{"formula": "ordered SiTe₀.₅Se₁.₅", "sg": "No. 102", "xc": "r²SCAN+rVV10", "binding energy of a hydrogen-like donor [meV]": 48.6, "orbital radius of a hydrogen-like donor [Å]": 17.1, "static permittivity that screens a point charge": 8.7}
{"formula": "NaInSe2", "sg": "R-3m", "xc": "r²SCAN+rVV10", "binding energy of a hydrogen-like donor [meV]": 28.21, "orbital radius of a hydrogen-like donor [Å]": 17.1, "static permittivity that screens a point charge": 14.9}
{"formula": "Sr₇Mg₅Cd₁₂As₁₆", "sg": "No. 164", "xc": "r²SCAN+rVV10", "binding energy of a hydrogen-like donor [meV]": 1.4, "orbital radius of a hydrogen-like donor [Å]": 168.9, "static permittivity that screens a point charge": 30.9}
{"formula": "ZnBe3Te4", "sg": "P-43m", "xc": "r2SCAN", "binding energy of a hydrogen-like donor [meV]": 57.1, "orbital radius of a hydrogen-like donor [Å]": 14.3, "static permittivity that screens a point charge": 8.8}
{"formula": "orthorhombic indium monosulfide", "xc": "PBEsol", "binding energy of a hydrogen-like donor [meV]": 11.6, "orbital radius of a hydrogen-like donor [Å]": 32.9, "static permittivity that screens a point charge": 18.6}
{"formula": "Li₃AlSb₂", "sg": "No. 122", "xc": "r2SCAN", "binding energy of a hydrogen-like donor [meV]": 26.5, "orbital radius of a hydrogen-like donor [Å]": 20.4, "static permittivity that screens a point charge": 13.2}
{"formula": "AlAs (aluminum arsenide)", "sg": "No. 136", "xc": "r²SCAN+rVV10", "binding energy of a hydrogen-like donor [meV]": 44.1, "orbital radius of a hydrogen-like donor [Å]": 16.5, "static permittivity that screens a point charge": 9.9}
{"formula": "AgBiS₂ (silver bismuth disulfide)", "sg": "No. 227", "xc": "r²SCAN+rVV10", "binding energy of a hydrogen-like donor [meV]": 0.9, "orbital radius of a hydrogen-like donor [Å]": 121.3, "static permittivity that screens a point charge": 66.3}
{"formula": "In₃AsSe₃", "sg": "No. 8", "xc": "r²SCAN+rVV10", "binding energy of a hydrogen-like donor [meV]": 8.8, "orbital radius of a hydrogen-like donor [Å]": 64.0, "static permittivity that screens a point charge": 12.9}
{"formula": "NaHg₂InS₄", "sg": "No. 121", "xc": "r2SCAN", "binding energy of a hydrogen-like donor [meV]": 11.6, "orbital radius of a hydrogen-like donor [Å]": 44.4, "static permittivity that screens a point charge": 13.9}
{"formula": "HgBe₂Te₃", "sg": "No. 9", "xc": "r²SCAN+rVV10", "binding energy of a hydrogen-like donor [meV]": 44.2, "orbital radius of a hydrogen-like donor [Å]": 13.5, "static permittivity that screens a point charge": 11.9}
{"formula": "Sr₃Ga₂Ge₄O₁₄ (strontium gallium germanate)", "sg": "No. 150", "xc": "r2SCAN", "binding energy of a hydrogen-like donor [meV]": 62.4, "orbital radius of a hydrogen-like donor [Å]": 10.8, "static permittivity that screens a point charge": 10.8}
{"formula": "ordered Cd₀.₂₅Zn₀.₇₅In₀.₅Al₀.₅AsS", "sg": "No. 35", "xc": "r2SCAN", "binding energy of a hydrogen-like donor [meV]": 13.5, "orbital radius of a hydrogen-like donor [Å]": 46.0, "static permittivity that screens a point charge": 11.5}
{"formula": "alpha-bismuth pyrostannate", "sg": "No. 9", "xc": "r2SCAN", "binding energy of a hydrogen-like donor [meV]": 13.1, "orbital radius of a hydrogen-like donor [Å]": 22.6, "static permittivity that screens a point charge": 24.2}
{"formula": "ordered Cd₀.₅Zn₀.₅Se₀.₅S₀.₅", "sg": "No. 17", "xc": "r2SCAN", "binding energy of a hydrogen-like donor [meV]": 22.8, "orbital radius of a hydrogen-like donor [Å]": 33.2, "static permittivity that screens a point charge": 9.5}
{"formula": "Zn6In5GaAs6Te6", "sg": "P1", "xc": "r²SCAN+rVV10", "binding energy of a hydrogen-like donor [meV]": 5.2, "orbital radius of a hydrogen-like donor [Å]": 105.1, "static permittivity that screens a point charge": 13.1}
{"formula": "AgCd₂InSe₄", "sg": "No. 121", "xc": "r2SCAN", "binding energy of a hydrogen-like donor [meV]": 10.1, "orbital radius of a hydrogen-like donor [Å]": 66.6, "static permittivity that screens a point charge": 10.7}
{"formula": "ordered Cd₀.₅Zn₀.₅GeN₂", "sg": "No. 82", "xc": "r2SCAN", "binding energy of a hydrogen-like donor [meV]": 19.5, "orbital radius of a hydrogen-like donor [Å]": 33.5, "static permittivity that screens a point charge": 11.0}
{"formula": "NaAlSi₂C₃", "sg": "No. 131", "xc": "r2SCAN", "binding energy of a hydrogen-like donor [meV]": 48.1, "orbital radius of a hydrogen-like donor [Å]": 10.8, "static permittivity that screens a point charge": 13.6}
{"formula": "Zn₂InAsSe₂", "sg": "No. 44", "xc": "r²SCAN+rVV10", "binding energy of a hydrogen-like donor [meV]": 9.6, "orbital radius of a hydrogen-like donor [Å]": 66.6, "static permittivity that screens a point charge": 11.3}
{"formula": "NaCl-type magnesium selenide", "xc": "LDA", "binding energy of a hydrogen-like donor [meV]": 16.0, "orbital radius of a hydrogen-like donor [Å]": 26.2, "static permittivity that screens a point charge": 17.0}
{"formula": "ZnGa₂SiAs₄", "sg": "No. 111", "xc": "r²SCAN+rVV10", "binding energy of a hydrogen-like donor [meV]": 14.3, "orbital radius of a hydrogen-like donor [Å]": 38.1, "static permittivity that screens a point charge": 13.3}
{"formula": "Zn₃BN₃", "sg": "No. 176", "xc": "r2SCAN", "binding energy of a hydrogen-like donor [meV]": 69.9, "orbital radius of a hydrogen-like donor [Å]": 12.0, "static permittivity that screens a point charge": 8.6}
{"formula": "LiBiS2", "sg": "Cmme", "xc": "r²SCAN+rVV10", "binding energy of a hydrogen-like donor [meV]": 0.7, "orbital radius of a hydrogen-like donor [Å]": 113.0, "static permittivity that screens a point charge": 93.9}